Pt2Pd3Yb in Cmmm by r²SCAN (remark: doubtful: the cell and its end members may not have kept one structure) -> energy of mixing from YbPt5 and YbPd5 in the P6/mmm structure -31.56 meV/atom